Computed values

compound	space group	case	functional	γ_surf [J/m²]
Tl3BO3 (thallium(I) orthoborate)	P63/m, hexagonal	(10-10) face	r²SCAN	0.19
Ru3BaO9(0 2 1) surface	P21/m, monoclinic	-	r²SCAN	0.67
ordered Hg0.5Cd1.5Pb(01-12) surface	R-3m, rhombohedral	-	r²SCAN	0.34
Ga3AlN4	Pm	(011) surface	DFT-LDA	2.11
Ga2Ta3N(1 1 1) surface	P4132, cubic	-	r2SCAN+rVV10	2.31
SrLu2O4 (strontium lutetium oxide)	Cmcm, orthorhombic	(1 1 0) face	r²SCAN	1.27
L12 Pd3Ni(1 1 1) surface	-	-	r²SCAN	1.48
Ga2BeGeN4(1 0 2) surface	I-42m, tetragonal	-	r²SCAN	2.15